Calculations on the complex formed by a Ga-on-As antisite and an As-site vacancy in zinc blende GaAs (M_tot = 1 μ_B at q = -2, M_tot = 0 μ_B at q = -3, metastable state at q = -2) with DD-r2SCAN (remark: one charge is never the lowest (negative U); the same atoms are lower as another defect; such values missed their lab check) yield a full width at half maximum of the emission band at 0 K for electron capture at charge -2 of 0.14 eV and a 0 K emission peak width (FWHM) for capture of a VBM hole by the -3 charge state of 0.10 eV.

Calculations on In on Zn's site next to interstitial H in wurtzite ZnO (space group P63mc) (net spin 1 μB at charge +1 and 0 μB at charge 0, in a metastable form at charge +1) with HISS (remark: one charge is never the lowest (negative U); the pair isn't bound at some charges; such values missed their lab check) yield a 0 K emission peak width (FWHM) for capture of a VBM hole by the 0 charge state of 0.43 eV.

With HSE06, we obtain for the complex formed by C replacing N and an Al-site vacancy in wurtzite AlN (space group P63mc) (M_tot = 0 μ_B at q = -2, M_tot = 1 μ_B at q = -3, metastable state at q = -2) (remark: the pair isn't bound at some charges; such values missed their lab check) a full width at half maximum of the emission band at 0 K for electron capture at charge -2 of 0.49 eV and a 0 K emission peak width (FWHM) for capture of a VBM hole by the -3 charge state of 0.47 eV.

With HISS, we obtain for interstitial B in C (space group Fd-3m) (net spin 1 μB at charge 0 and 0 μB at charge -1) (remark: the same atoms are lower as another defect; may be a broken-symmetry spin state; it has rearranged away from the named sites; such values missed their lab check) a full width at half maximum of the emission band at 0 K for electron capture at charge 0 of 0.36 eV and a 0 K emission peak width (FWHM) for capture of a VBM hole by the -1 charge state of 0.31 eV.

Calculations on C replacing O in monoclinic ZrO2 (O site, CN = 3 (Zr), d_avg = 2.09 Å, M = 1 μB (q = +1), 0 μB (q = 0), metastable at q = 0) with HISS (remark: one charge is never the lowest (negative U); such values missed their lab check) yield a full width at half maximum of the emission band at 0 K for electron capture at charge +1 of 0.56 eV.

With HISS, we obtain for W replacing Ti in rutile (TiO2) (overall spin moment 0 μB when the defect charge is +2, 1 μB when it is +1) (remark: depends on the cell's size; the host also self-traps holes; such values missed their lab check) a 0 K emission peak width (FWHM) for capture of a VBM hole by the +1 charge state of 0.56 eV.

Calculations on F replacing O in wurtzite BeO (overall spin moment 1 μB when the defect charge is 0, 0 μB when it is -1) with HISS (remark: one charge is never the lowest (negative U); such values missed their lab check) yield a 0 K emission peak width (FWHM) for capture of a VBM hole by the -1 charge state of 0.90 eV.

Calculations on the complex formed by As replacing Si and B replacing C in 4H-SiC (on the quasi-cubic site of C and the quasi-cubic site of Si, net spin 1 μB at charge +1 and 0 μB at charge 0) with r2SCAN (remark: one charge would lose its carrier to a band; such values missed their lab check) yield a full width at half maximum of the emission band at 0 K for electron capture at charge +1 of 0.34 eV.

With DD-r2SCAN, we obtain for Zn replacing B in cubic BN (overall spin moment 2 μB when the defect charge is +1, 1 μB when it is 0) (remark: such values missed their lab check) a full width at half maximum of the emission band at 0 K for electron capture at charge +1 of 0.51 eV.

Calculations on Au replacing Ge in rutile GeO2 (overall spin moment 1 μB when the defect charge is 0, 2 μB when it is -1) with r2SCAN (remark: such values missed their lab check) yield a 0 K emission peak width (FWHM) for capture of a VBM hole by the -1 charge state of 0.55 eV.

With HSE06, we obtain for the complex formed by Al replacing Ga and an O-site vacancy in β-Ga2O3 (space group C2/m) (with the O site 3-coordinated by Ga (⟨d⟩ = 1.91 Å) and the Ga site 6-coordinated by O (⟨d⟩ = 2.00 Å), net spin moment 0 μ_B at q = +2, 1 μ_B at q = +1, q = +2 metastable) (remark: one charge is never the lowest (negative U); the pair isn't bound at some charges; one vibration describes it poorly; the host also self-traps holes; such values missed their lab check) a 0 K emission peak width (FWHM) for capture of a VBM hole by the +1 charge state of 0.49 eV.

Calculations on Ba on Hf's site next to interstitial H in monoclinic HfO2 (space group P21/c) (net spin 1 μB at charge -2 and 0 μB at charge -3) with DD-r2SCAN (remark: one charge is never the lowest (negative U); such values missed their lab check) yield a full width at half maximum of the emission band at 0 K for electron capture at charge -2 of 0.67 eV.

With DD-r2SCAN, we obtain for Na replacing In in c-In2O3 (on In bonded to 6 O at 2.19 Å on average, magnetization 1 μB per cell at charge +1 and 0 μB per cell at charge 0) (remark: the same atoms are lower as another defect; such values missed their lab check) a full width at half maximum of the emission band at 0 K for electron capture at charge +1 of 0.51 eV.

With HSE06, we obtain for Re replacing Al in α-Al2O3 (overall spin moment 3 μB when the defect charge is +1, 2 μB when it is 0) (remark: such values missed their lab check) a full width at half maximum of the emission band at 0 K for electron capture at charge +1 of 0.72 eV and a 0 K emission peak width (FWHM) for capture of a VBM hole by the 0 charge state of 0.73 eV.

With HSE06, we obtain for an O-site vacancy in rhombohedral LaAlO3 (overall spin moment 1 μB when the defect charge is +1, 0 μB when it is 0) (remark: such values missed their lab check) a 0 K emission peak width (FWHM) for capture of a VBM hole by the 0 charge state of 0.56 eV.

Calculations on Hf on Mg's site in MgO (space group Fm-3m) (net spin 0 μB at charge +2 and 1 μB at charge +1) with DD-r2SCAN (remark: such values missed their lab check) yield a 0 K emission peak width (FWHM) for capture of a VBM hole by the +1 charge state of 0.78 eV.